## trigonal WVS2Se2 (P3m1), As_S (next to 3 W), x_As = 25%
HSE results
total spin magnetic moment of the cell: 1.237 μ_B
largest atomic spin magnetic moment: 1.065 μ_B